Calculated properties

cobalt monosilicide (CoSi) (Fm-3m) by rSCAN (remark: doubtful: it includes the strain energy of another functional's geometry) -> energy relative to the P213 structure 754.0 meV/atom